Computed values

Q: What does PBE give for NaLi2Bi3S6 (C2/m, no. 12) (remark: doubtful: the cell and its end members may not have kept one structure)?
A: The excess enthalpy over a mechanical mixture of R-3m NaBiS2 and R-3m LiBiS2 is 6.942 meV per atom.